Simulation summary

When an O atom (bonded to 1 In and 2 Ga; 3.11 Å from the defect) at an O vacancy (charge 0; the missing O was bonded to 2 In, 1 Ga and 1 Zn; nearest metals Ga at 1.5 Å, Zn at 2.2 Å, In at 2.3 Å, In at 2.8 Å and Ga at 3.3 Å) in a-InGaZnO4 model prepared by cooling at 270 K/ps is calculated with LAK on r²SCAN geometries (remark: such values missed their lab check; a learned potential made the glass), the ¹⁷O quadrupole coupling C_Q (eQV_zz/h) is 4.33 MHz.